Within r²SCAN, AuGaS2 [P42/m] is found to have an incompressibility of 9 GPa. Li2MgCoN2 [#160] was studied in GGA-PBEsol (remark: not the ground state), where its incompressibility equals 113 GPa. Within MACE-MPA-0 (machine-learned potential), Ti2NiAl3 [R-3m] (on the lattice of Hf2NiAl3) is found to have an incompressibility of 70 GPa. ordered Cd0.5Hg0.5S0.5Se0.5 [#156] was studied in Stillinger-Weber (force field), where its incompressibility equals 59 GPa. Co5RuAl6 [#65] (with the lattice vectors of Rh5RuAl6) was studied in PET-OMat-S (machine-learned potential), where its incompressibility equals 109 GPa. Pb2BiTaO6 [#12] was studied in GGA-PBEsol, where its incompressibility equals 129 GPa. Within PET-OMAD-S (machine-learned potential), YIr2Zn3 [#191] is found to have an incompressibility of 146 GPa. ordered Cd0.2Hg0.4Zn0.4Se [#160] was studied in MACE-MPA-0+D3(BJ) (machine-learned potential), where its incompressibility equals 51 GPa. Within HSE, TaMoCr2C2 [#6] is found to have an incompressibility of 299 GPa. Cu3Au-type PdCu3 was studied in PET-MAD-S 1.6 (machine-learned potential), where its incompressibility equals 137 GPa. delta-TaN [Fm-3m] was studied in HSE, where its incompressibility equals 367 GPa. Measurements on TaN (phase not stated) find a bulk modulus of 288 GPa. K4Na2PBi [#187] was studied in r²SCAN, where its incompressibility equals 16 GPa. LiRuNiGa [#216] was studied in PET-OMat-S (machine-learned potential), where its incompressibility equals 141 GPa. Within rVV10, VMnFeGa [#216] is found to have an incompressibility of 209 GPa. Sr5Bi2OTe [P4/mmm] (on the lattice of Sr5Bi2OSe) was studied in GGA-PBEsol, where its incompressibility equals 46 GPa. CaZn2O3 [I-4m2] was studied in rigid-ion Morse (force field), where its incompressibility equals 120 GPa. Within PET-OMAD-S (machine-learned potential), Pd4Tl3 [R-3] is found to have an incompressibility of 116 GPa. Within PET-OMat-S (machine-learned potential), ZrMnCoSn [#216] is found to have an incompressibility of 148 GPa. Within GGA-PBEsol, NiPd2Co [#139] is found to have an incompressibility of 212 GPa. Within GGA-PBEsol, ordered In0.25Al0.75Sb0.75As0.25 [#156] is found to have an incompressibility of 53 GPa. ordered Mg0.5Cd0.5Se [#164] was studied in MACE-MPA-0 (machine-learned potential), where its incompressibility equals 62 GPa. Ca2HfO4 [I4/mmm] (at 15 GPa) was studied in GGA-PBEsol, where its incompressibility equals 199 GPa. YbSbO4 [#141] was studied in GGA-PBEsol, where its incompressibility equals 143 GPa. Sc4RhNi2Zn [#166] was studied in SevenNet-0 (machine-learned potential), where its incompressibility equals 95 GPa. ordered Mg0.5Cd0.5S0.5Se0.25Te0.25 [#38] was studied in PET-OMat-S (machine-learned potential), where its incompressibility equals 45 GPa. Cs2LuScTe4 [#166] was studied in r²SCAN, where its incompressibility equals 31 GPa. ordered Si0.5Sn0.5 [#115] was studied in GGA-PBEsol, where its incompressibility equals 61 GPa. CsAuC2 [#131] was studied in PET-OMat-S+D3(BJ) (machine-learned potential), where its incompressibility equals 26 GPa. Within PET-MAD-S 1.6 (machine-learned potential), Nb3AlN [Cmcm] is found to have an incompressibility of 186 GPa. Fe4Co3PdB4 [#38] was studied in PET-OMat-S (machine-learned potential), where its incompressibility equals 223 GPa. Within MACE-MPA-0 (machine-learned potential), chalcopyrite cadmium germanium phosphide is found to have an incompressibility of 66 GPa. Cd2IrO4 [#10] (with the lattice vectors of Mn2IrO4) was studied in GGA-PBEsol, where its incompressibility equals 232 GPa.